{"compound": "marcasite-type iron diselenide", "system": "(100) plane strained biaxially by +1.2%", "method": "GW (G0W0@PBE)", "calculated E_g^dir [eV]": 0.809}